Simulation summary

LaRu (P63/mmc) was studied in rev-vdW-DF2 (remark: doubtful), where its average DOS within approximately ±0.4 eV of the Fermi level equals 0.596 states/eV per atom.